First-principles data

Q: What does DFT (r2SCAN) give for an O vacancy holding one H (charge -1; with two electrons trapped on metals) in non-crystalline In–Ga–Zn oxide with [In]:[Ga]:[Zn] = 1:2:1 (remark: not checked against measurements; a learned potential made the glass; without the cell's charged background, about 0.2 eV higher per unit of positive charge; with the core hole its sign may differ; some sites may ionize in a larger cell; some sites aren't minima in HSE06; some sites include a lasting rearrangement of the glass; most sites are probably less stable than at charge +1)?
A: The initial-state O 1s ⟨E_B(with defect) − E_B(without defect)⟩ over the same O atoms within 4 Å of the defect (average of 28 sites) is -0.08 eV, the initial-state O 1s core-electron binding energy shift (ΔCEBE) from the same atoms in the defect-free host, averaged over O within 4 Å of the defect, minimum of 28 sites sampled is -0.27 eV and the initial-state chemical shift of the O 1s binding energy (average for neighbouring O atoms up to 4 Å from the defect, relative to their own defect-free values, upper end of the range over 28 sites) is 0.11 eV.

Task: estimate the DFT (PBEsol) result for randomly placed Ta atoms on Al sites in NiAl in Pm-3m (11.8 per 100 lattice sites, or 24% of the Al sites, begun with parallel moments).
Answer: typical nearest-neighbour Ta–Ta separation 2.92 Å, typical separation of Ta from its nearest Al neighbour 2.88 Å, typical separation of Ta from its nearest Ni neighbour 2.51 Å, typical nearest-neighbour Al–Al separation 2.84 Å, typical separation of Al from its nearest Ni neighbour 2.47 Å and typical nearest-neighbour Ni–Ni separation 2.81 Å

Task: estimate the DFT (r2SCAN) result for an excess argon atom in a-TiSi (mean across supercells) (remark: not checked against measurements; a site's energy may be too low, if the glass itself settled; a most stable site has a host atom moved to another place, and a lower one may have been missed; the chain of hops may not join up in DFT; a learned potential made the glass).
Answer: ZPE correction to E_D 0.00 eV

Task: estimate the rev-vdW-DF2 with HSE06 band edges result for a Te(Se) center in 2H-molybdenum diselenide (using elemental reference phases for the atomic chemical potentials) (remark: not checked against measurements).
Answer: formation energy (E_F = E_g/2) 0.72 eV and most stable charge state with the Fermi level at midgap 0.00 e

Task: estimate the r2SCAN on HSE06 geometries result for the La(Zr)–Cl(O) complex in m-zirconium dioxide (charge -1, spin 1/2, on the O site with 3 Zr at a mean 2.09 Å, about C1 symmetry, nucleus: Zr with 6 O at 2.05 to 2.30 Å and 1 Cl at 2.49 Å, with the most spin) (remark: hardly checked against measurements for such a metal; much of the isotropic part may be the PAW potential's error; the isotropic part is numerically unsure by about 3 MHz; the orbital term is left out, and may be large; the isotropic part lacks core polarization; in a test radical the isotropic part was over 25% off the all-electron value).
Answer: ⁹¹Zr isotropic hyperfine coupling constant 48.6 MHz

Q: What does DFT (r2SCAN) give for a Ta(i) center in InAl3As4 in P-43m (atomically ordered alloy)?
A: The shortest Ta–Al bond length, q = +2 is 2.69 Å, the shortest Ta–Al bond length, q = +1 is 2.62 Å, the shortest Ta–Al bond length, q = 0 is 2.61 Å and the shortest Ta–Al bond length, q = -1 is 2.59 Å.

Q: What does RPBE on r2SCAN geometries give for an P atom inserted into amorphous TiB2 (relaxed from the largest voids, site-averaged) (remark: the same calculation in r2SCAN missed its lab check; a learned potential made the glass; the glass settled further at some sites; an estimate, as the glass settled further at some sites; single hops understate the barrier to diffusion)?
A: The E_sol(TS) of the lowest-barrier hop, ref. bulk P is 1.54 eV.

Task: estimate the PBEsol (partly with r2SCAN force constants) + T-matrix and Boltzmann transport result for a W(Ga) center in GaSb (gallium antimonide) (defect charge +1, spin moment 2 μ_B, concentration 1·10²⁰ cm⁻³, neglecting scattering by free electrons and holes) (remark: the same calculation in r2SCAN missed its lab check on dopants that give free carriers; the defect's scattering is probably a little low; leaves out scattering by the defect's spin or reorientation; the host's gap nearly or wholly closes in this functional).
Answer: reduction in lattice thermal conductivity at 300 K 52 % and excess thermal resistivity at 300 K 36 m K/kW

Q: What does rev-vdW-DF2 give for c-CH(O)CHCHCHCHCH/Ir(100)?
A: The shortest O–Ir bond length between adsorbate and surface is 2.15 Å, the shortest C–Ir bond length between adsorbate and surface is 2.07 Å, the intramolecular O–C bond length of the adsorbed species is 1.49 Å and the longest carbon-carbon bond length in the adsorbate is 1.53 Å.

Q: What does r2SCAN on r2SCAN+rVV10 geometries give for a substrate-free Hf0.5Zr0.5O2 film 6 cation layers thick, cut parallel to the (001) plane of the monoclinic P21/c crystal (planes alternating Hf and Zr, 2×1 in-plane supercell, unpassivated, 2 Sc substituting Hf plus 1 O vacancy per 53 Å² surface cell, dopants mid-film) (remark: not checked against measurements; its sign can depend on which middle layer the dopants took)?
A: The vacuum-level shift on doping at the face where the level was initially higher minus that at the face where it was initially lower is -0.30 eV.

Task: estimate the HSE06-D3//r2SCAN+rVV10 result for O3 adsorbed on a β-Si3N4(10-10) surface terminated with 4.5 NH2 nm⁻² and 4.5 NH nm⁻² (coverage 0.76 per nm², reacted: split into NOH2 (with NH2 from the surface, unbound) and O2 (on Si), 1 O-O bond opened) (remark: not checked against measurements; other products may be lower).
Answer: adsorption energy with surface reaction, referenced to the gas-phase molecule (exothermic negative) -1.33 eV

Q: What does LAK on r2SCAN geometries give for a Zn atom (bonded to 3 O and 1 H; to 4 O without the defect; 1.82 Å from the defect) at an O vacancy holding two H (charge 0; as two H on metals; the missing O was bonded to 1 In, 1 Ga and 1 Zn; nearest metals Ga at 1.7 Å, Zn at 2.0 Å, In at 2.6 Å, Zn at 3.0 Å and In at 3.6 Å) in amorphous InGaZnO4 with a low mass density of 5.24 g cm⁻³ (remark: such values missed their lab check; a learned potential made the glass; includes a lasting rearrangement of the glass)?
A: The ⁶⁷Zn NMR quadrupolar coupling parameter C_Q is 28.6 MHz.

Task: estimate the PW6B95-D3(BJ)//ωB97X-D3(BJ) result for the gas-phase protolysis Zr(N(CH3)2)4 + CH3OH → Zr(N(CH3)2)3(CH3O) + HN(CH3)2 (remark: the same calculation in ωB97M-V missed its lab check on transition metals' reaction enthalpies).
Answer: Δ_rH(298 K) -71.1 kJ/mol

Task: estimate the DFT (r2SCAN) result for a Ga atom (bonded to 4 O; 3.43 Å from the defect) at interstitial H (charge -1; as a hydroxyl; nearest metals Ga at 2.3 Å, Zn at 2.6 Å, Ga at 2.6 Å, In at 2.8 Å and Zn at 2.9 Å) in amorphous In-Ga-Zn oxide (In:Ga:Zn = 1:4:1) (remark: such values missed their lab check; a learned potential made the glass; metals trap two of the electrons, and in HSE06 such forms are almost never as stable as charge +1; includes a lasting rearrangement of the glass).
Answer: ⁷¹Ga quadrupolar coupling constant C_Q -13.0 MHz and electric field gradient asymmetry parameter 0.80

Task: estimate the G₀W₀@r2SCAN + r2SCAN relaxation energies result for a Re(Al) center in InAl7N8 in Cm (ordered alloy, Wyckoff position 4b, coordinated by 4 N at an average distance of 1.90 Å) (remark: spin-orbit coupling matters here, and is left out; less sure for a partly filled d or f shell; the host's gap may be too narrow; not converged with the cell's size; not checked against measurements).
Answer: (+/0) defect level above the top of the valence band 3.45 eV

Q: What does r2SCAN+rVV10 give for the reaction Te-O + H2O → Te-OH + H-O of one molecule with one Te-O bond in TeO2 glass (representative scissile bond of 2.13 Å, attacked Te center 4-fold coordinated by O, departing O 2-fold by Te with a bond angle of 132°) (remark: this method missed its lab check on reaction energies; a learned potential made the glass; other bonds change too)?
A: The reaction free energy ΔG (T = 25 °C, p = 1 bar for each gas) is 0.43 eV, the reaction free energy ΔG (T = 400 °C, p = 1 bar for each gas) is 1.09 eV and the reaction free energy ΔG (T = 900 °C, p = 1 bar for each gas) is 1.94 eV.

Task: estimate the LDA on r2SCAN+rVV10 geometries result for an antipolar o-Hf0.5Zr0.5O2 (100) film (Pbca, freestanding, 6 cation layers thick) (indexing cell 10.0 × 5.2 × 5.1 Å, alternate-plane Hf/Zr order, substitution per face: 2 × (2 F for one O) per 27 Å²) (remark: not checked against measurements; the bare film is only metastable).
Answer: energy of the exchange reaction between the bare film and HF, evolving H2O, per O replaced by 2 F (negative if exothermic) -2.568 eV

Task: estimate the PBEsol on r2SCAN geometries result for the recoil ejection of H2O from the surface of α-cristobalite SiO2(101) with 4.9 single silanols per nm², then modified (added HF: 1.2 per nm²) (kick along the outward normal to the group H2O as a whole, which has no covalent bonds to the surface and whose H lies 0.12 Å below the highest atom, 1.63 nm² cell at 0 K) (remark: not checked against measurements).
Answer: frozen-geometry removal energy E_rem of neutral H2O 0.92 eV

Task: estimate the RPBE//rev-vdW-DF2 result for the reaction SiHCl3* → SiCl3* + H* on Ru/Si-terminated CsCl-type RuSi(110) precovered with 12.3 O per nm² (0.97 nm² cell) (remark: the layer has a lower arrangement that the search missed; the barrier may be too high, as the path starts above the reactants' lowest state; the surface itself rearranges; counts from the reactant's rearranged layer; the top may be too high, as its layer is in a higher form than the reactant's; the search may have missed a lower arrangement of the layer; may include a further rebuilding of the surface; the clean surface's value is doubtful).
Answer: transition-state energy relative to that on the clean surface, both referenced to the gas phase 2.10 eV

Task: estimate the PBEsol ΔSCF on r2SCAN+rVV10 geometries result for a surface Al atom (bonded to 4 O and F, and to O of the adsorbate; 1.7 Å below the adsorbate-free surface's top heavy atom) beside intact adsorbed hexafluoroacetylacetone (enol) on F-terminated amorphous Al2O3 (7.2 F nm⁻²) (0.90 nm⁻² coverage) (remark: its lab check passed, but had no case like this; one small patch, and a learned potential made the glass; the surface is metastable, as it has a lower form).
Answer: Al 2p3/2 CLS relative to the substrate component 0.66 eV

Task: estimate the RPBE//rev-vdW-DF2 result for the reaction HfH(Cp)* → HfH* + (Cp)* on Hf/N-terminated HfN(100).
Answer: reaction barrier measured from the adsorbed reactant 2.12 eV

Q: What does DD-r2SCAN give for C on O's site next to a vacancy of O in monoclinic HfO2 in P21/c (on the O site with 4 Hf neighbours at a mean 2.20 Å and the O site with 3 Hf neighbours at a mean 2.08 Å, net spin 0 μB at charge +2 and 1 μB at charge +1, in a metastable form at charge +2) (remark: one charge is never the lowest (negative U); a lower electronic state was found; one vibration describes it poorly; such values missed their lab check)?
A: The S (q = +2, from the q = +1 geometry) is 42, the effective phonon energy at charge +2, +2/+1 configuration coordinate is 32 meV, the S (q = +1, from the q = +2 geometry) is 100 and the effective phonon energy at charge +1, +2/+1 configuration coordinate is 32 meV.

Task: estimate the ωB97M-V/C-PCM//B3LYP-D4 result for Sc–N bond cleavage in Sc(OH)2(H2O)-NHSc(OH)2(H2O) (a cluster model of ScN) by HF in aqueous solution (pathway with the entering group first bound to the metal, at 1 M etchant with 3 more explicit waters) (remark: this method missed its lab check; the change with temperature is unreliable; the metal has fewer neighbors than in many solids, so may react far more easily than its film; the metal may hold too few waters; ωB97M-V's barriers on metals are below measured ones; forms with a further bridge, which can be much lower, were left out).
Answer: log10 k (Eyring, per bond, k in s⁻¹, 80 °C, 1 M etchant) 3.0

Task: estimate the DFT (r2SCAN) result for an O atom (bonded to 3 Ga; 3.63 Å from the defect) at an O vacancy holding two H (charge +2; as one H on metal and a hydroxyl; the missing O was bonded to 4 Zn; nearest metals Zn at 1.8 Å, Zn at 1.9 Å, Zn at 2.1 Å, Zn at 2.4 Å and Zn at 3.4 Å) in amorphous ternary oxide containing gallium and zinc in a mole ratio of 1 to 2 (remark: not checked against measurements; a learned potential made the glass; without the cell's charged background, about 0.2 eV higher per unit of positive charge; with the core hole its sign may differ).
Answer: initial-state O 1s core-level shift (CLS) from the mean O binding energy in the defect-free film 0.36 eV and initial-state O 1s core-level binding energy shift relative to the same atom in the defect-free structure 0.01 eV

Task: estimate the PBEsol at r2SCAN's lattice result for the H(i)–Vac(O) complex in argutite (germania) (charge +1, C2v symmetry, local vibrational mode: the 2nd highest of 3) (remark: the H fills the vacancy).
Answer: harmonic frequency ω 964 cm⁻¹

Q: What does ωB97M-V/SMD//B3LYP-D4 give for TS2 of H2O attack on the Si–N bond in aqueous solution, Si(OH)3–NHSiH3 Si3N4 model cluster (6 further explicit waters, in pure water, associative path; at this point: Si-N breaks)?
A: The Wiberg bond order between the central Si and the leaving N is 0.20, the charge of the central Si in Knizia's intrinsic atomic orbital scheme is 1.84 e and the leaving N atom charge (IAO) is -0.97 e.

Task: estimate the DFT (r2SCAN) result for an O atom (bonded to 3 In and 1 Zn; 2.66 Å from the defect) at an O vacancy (charge 0; the missing O was bonded to 4 In; nearest metals In at 1.7 Å, In at 2.4 Å, In at 2.5 Å, In at 2.8 Å and Zn at 3.7 Å) in amorphous In-Zn oxide (In:Zn = 2:1) (remark: not checked against measurements; a learned potential made the glass; includes a lasting rearrangement of the glass; with the core hole its sign may differ).
Answer: initial-state O 1s core-level shift (CLS) from the mean O binding energy in the defect-free film 0.35 eV and initial-state O 1s core-level binding energy shift relative to the same atom in the defect-free structure 0.59 eV

Task: estimate the ωB97M-V/SMD//B3LYP-D4 result for the Si–N bond-breaking reaction of Si(NHSiH3)2(NH2)-NHSiH3 (a cluster representing silicon nitride) with HF and HCl in water (associative route in 1 M pre-associated etchant with 3 extra explicit solvent waters) (remark: this method missed its lab check; ωB97M-V's Si-N barriers are far below those from measured etch rates).
Answer: free energy of activation ΔG_act (25 °C, max. rise from reactants or any prior minimum) 25.5 kJ/mol and log10(k_Eyring/s⁻¹) per bond at 25 °C with 1 mol/L pre-associated etchant 8.3

Q: What does DFT (PBEsol) give for a single Mg adatom at a close-packed step of W(110) (remark: the same calculation in r2SCAN+rVV10 missed its lab check on metal adatoms)?
A: The adsorption energy at the step foot, relative to the free atom (negative = bound) is -2.872 eV.

Task: estimate the r2SCAN+rVV10//rev-vdW-DF2 result for the dissociation of Mo(PF3)4* into Mo(PF3)3* and PF3* on Mo/N-terminated β-Mo2N(001) (remark: this method puts whole depositions too far uphill).
Answer: ΔE_r (each adsorbed species calculated separately) 0.03 eV

Q: What does ωB97X-D3(BJ) give for the transition state of the gas-phase ligand exchange Ni(acac)2 + AlH(CH3)2 → NiH(acac) + Al(acac)(CH3)2 (triplet path, step 2 of 2; acac: acetylacetonate)?
A: The scissile Ni–O bond distance is 2.07 Å, the Mayer bond index of the Ni-O bond that the reaction cleaves is 0.26, the scissile Al–H bond distance is 1.71 Å, the Mayer bond index of the Al-H bond that the reaction cleaves is 0.51, the distance between the Ni and H atoms that become bonded in the reaction is 1.70 Å and the MBO(Ni–H) for the bond formed during the reaction is 0.47.

Q: What does DFT (r2SCAN) give for an In atom (neighbours O at 2.08, 2.09, 2.13 and 2.17 Å; H at 2.24 Å; nearest metal Zn at 3.12 Å; 2.11 Å from the defect) at an O vacancy with one H 2.3 Å away (charge 0; as H on metal; the missing O was bonded to 3 In; the metals nearest to the vacant site are In at 1.9 Å, In at 2.1 Å, In at 2.2 Å, In at 2.9 Å and In at 3.3 Å) in amorphous In-Zn oxide (In:Zn = 5:1) (remark: a learned potential made the glass; it may ionize in a larger cell; this form is never the stable one in HSE06)?
A: The s-channel spin population in the atom's projector augmented-wave sphere is 0.036 electrons, the p-projected spin density integrated over the atomic PAW sphere is 0.035 electrons and the spin-up minus spin-down d occupation in the atom's PAW sphere is 0.010 electrons.